DFT results

formula & space group & system & theory & remark & substitutional energy [eV] \\
\hline
Hf$_{3}$ZrO$_{8}$ & P$\bar{4}$m2 & titanium at the zirconium position (TiZr), 1 of 4 replaced & PET-OMat-S (machine-learned potential) & - & 1.48 \\
potassium selenide & I4/mmm & chlorine at the selenium position (ClSe), 1-in-8 doping, with +1.5% equibiaxial strain parallel to (001) & r2SCAN+D3(BJ) & doubtful: it includes the strain energy of another functional's geometry & 0.27 \\
LaTa$_{3}$O$_{9}$ & C2/m & chlorine at the oxygen position (ClO) (site 2 of 7), 1 of 18 replaced & r2SCAN meta-GGA & doubtful: it includes the strain energy of another functional's geometry & 3.54 \\
SiGe$_{7}$ & Amm2 & aluminum at the germanium position (AlGe) (site 2 of 5), 1 of 28 replaced & GGA-PBE & - & 0.27 \\
MgCePd & P$\bar{6}$2m & indium at the palladium position (InPd) (9-fold site), 1 of 9 replaced & GGA-PBEsol & - & 1.10 \\
InGa$_{3}$Te$_{2}$Se$_{2}$ & P3m1 & germanium at the gallium position (GeGa) (next to 1 Ga and 3 Se), 1 of 12 replaced & revPBE+D3(BJ) & doubtful: it includes the strain energy of another functional's geometry & 1.26 \\
antimony sulfide & R$\bar{3}$m & iodine at the sulfur position (IS) (3-fold site), 1 of 21 replaced & DFT-LDA & doubtful: it includes the strain energy of another functional's geometry & 0.26 \\
WSeTe & P$\bar{6}$m2 & bismuth at the selenium position (BiSe), 1 of 8 replaced & DFT-LDA & doubtful: it includes the strain energy of another functional's geometry & 2.32 \\
beta-silicon nitride & P6$_{3}$/m & antimony at the silicon position (SbSi), 1 of 18 replaced & GGA-PBE & doubtful: it includes the strain energy of another functional's geometry & 7.22 \\
InAl$_{2}$BSb$_{4}$ & R3m & silicon at the boron position (SiB), 1 of 4 replaced & GGA-PBEsol & doubtful: it includes the strain energy of another functional's geometry & -1.38 \\
Ba2ZnGe2O7 & P-421m & Sb substituting for Ge, 1 in 4 & DFT-LDA & doubtful: it includes the strain energy of another functional's geometry & 2.45 \\
Nb$_{2}$AlC MAX phase & P6$_{3}$/mmc & zinc at the aluminum position (ZnAl), 1 of 8 replaced & MACE-MPA-0 (machine-learned potential) & - & 0.76 \\